{"formula": "Nb₂InC", "sg": "#166", "xc": "r2SCAN+rVV10", "mean atomic volume [A^3/atom]": 16.0}
{"formula": "VPd₅", "sg": "#65", "xc": "WC", "mean atomic volume [A^3/atom]": 14.2}
{"formula": "Ag2LiSb", "sg": "P63/mmc", "xc": "vdW-DF-cx", "mean atomic volume [A^3/atom]": 20.1}
{"formula": "PbZn₃S₂Se₂", "sg": "#35", "xc": "GGA-PBEsol", "hole conductivity effective mass (directional harmonic mean) [mₑ]": 0.719, "Hill-averaged shear modulus GH [GPa]": 11.12, "VRH-averaged elastic modulus E [GPa]": 30.94, "isotropic Poisson ratio (VRH)": 0.391, "vL (polycrystal) [km/s]": 3.333, "transverse elastic wave velocity in the polycrystal [km/s]": 1.408}